DFT (r2SCAN) predicts that Nb7S8 (space group P3m1, no. 156) has a plasma frequency of 1.65 eV, a rms Fermi velocity of 1.71 ×10⁵ m/s, a resistivity times mean free path of 34.2 ×10⁻¹⁶ Ω m², a lowest plasma frequency of 1.47 eV, a highest plasma frequency of 1.73 eV and a resistivity times mean free path along best axis of 30.6 ×10⁻¹⁶ Ω m².

DFT (r2SCAN) gives PdAgAuBi (space group F-43m) a plasma frequency of 5.48 eV, a rms Fermi velocity of 10.6 ×10⁵ m/s and a resistivity times mean free path of 17.3 ×10⁻¹⁶ Ω m².

DFT (r2SCAN) gives BaNi2Ga (space group P6_3/mmc, no. 194) a plasma frequency of 3.72 eV, a rms Fermi velocity of 4.41 ×10⁵ m/s, a resistivity times mean free path of 17.4 ×10⁻¹⁶ Ω m², a lowest plasma frequency of 1.61 eV, a highest plasma frequency of 4.41 eV and a resistivity times mean free path along best axis of 12.7 ×10⁻¹⁶ Ω m².

DFT (r2SCAN) predicts that CoPd2Se4 (space group C2/m, no. 12) has a plasma frequency of 3.46 eV, a rms Fermi velocity of 4.54 ×10⁵ m/s, a resistivity times mean free path of 20.1 ×10⁻¹⁶ Ω m², a lowest plasma frequency of 3.35 eV, a highest plasma frequency of 3.54 eV and a resistivity times mean free path along best axis of 19.0 ×10⁻¹⁶ Ω m².

DFT (r2SCAN) gives Ba2RuIrGa6 (space group Fm-3m, no. 225) a plasma frequency of 2.39 eV, a rms Fermi velocity of 3.85 ×10⁵ m/s and a resistivity times mean free path of 34.0 ×10⁻¹⁶ Ω m².

DFT (r2SCAN) predicts that Pd8ZnIn2 (space group C2/m, no. 12) has a plasma frequency of 4.72 eV, a rms Fermi velocity of 6.10 ×10⁵ m/s, a resistivity times mean free path of 14.7 ×10⁻¹⁶ Ω m², a lowest plasma frequency of 4.16 eV, a highest plasma frequency of 5.26 eV and a resistivity times mean free path along best axis of 12.4 ×10⁻¹⁶ Ω m².

r²SCAN+U gives Li2CoCr2O6 (space group C2/m, no. 12) a plasma frequency of 1.11 eV, a rms Fermi velocity of 1.44 ×10⁵ m/s, a resistivity times mean free path of 63.4 ×10⁻¹⁶ Ω m², a lowest plasma frequency of 0.42 eV, a highest plasma frequency of 1.78 eV and a resistivity times mean free path along best axis of 24.7 ×10⁻¹⁶ Ω m².

r²SCAN+rVV10 predicts that RaCuS3 (space group P2_1, no. 4) has a plasma frequency of 1.58 eV, a rms Fermi velocity of 2.00 ×10⁵ m/s, a resistivity times mean free path of 41.5 ×10⁻¹⁶ Ω m², a lowest plasma frequency of 1.06 eV, a highest plasma frequency of 1.92 eV and a resistivity times mean free path along best axis of 30.3 ×10⁻¹⁶ Ω m².

DFT (r2SCAN) gives antiperovskite Mn3AgN a plasma frequency of 2.71 eV, a rms Fermi velocity of 3.83 ×10⁵ m/s, a resistivity times mean free path of 29.3 ×10⁻¹⁶ Ω m² and a spin polarisation of current of 55 %.

DFT (r2SCAN) predicts that MoPd3Cu2 (space group P4/mmm, no. 123) has a plasma frequency of 5.54 eV, a rms Fermi velocity of 5.07 ×10⁵ m/s, a resistivity times mean free path of 9.29 ×10⁻¹⁶ Ω m², a lowest plasma frequency of 5.05 eV, a highest plasma frequency of 5.77 eV and a resistivity times mean free path along best axis of 8.67 ×10⁻¹⁶ Ω m².

DFT (r2SCAN) gives EuZn (space group Pm-3m) a plasma frequency of 3.87 eV, a rms Fermi velocity of 4.59 ×10⁵ m/s and a resistivity times mean free path of 16.0 ×10⁻¹⁶ Ω m².

r²SCAN+rVV10 gives Sr3Pt4Sb4 (space group Immm, no. 71) a plasma frequency of 3.27 eV, a rms Fermi velocity of 5.95 ×10⁵ m/s, a resistivity times mean free path of 29.7 ×10⁻¹⁶ Ω m², a lowest plasma frequency of 2.26 eV, a highest plasma frequency of 4.06 eV and a resistivity times mean free path along best axis of 21.6 ×10⁻¹⁶ Ω m².